Computed values

At the r²SCAN level, Ni on a lattice site in diamond (C) (in the q = +2 charge state) shows a d(Ni–C) for the 4 closest C atoms of 1.77 Å and a spring constant along the Ni–C axis for each of the 4 nearest C atoms of 21.5 eV/Å².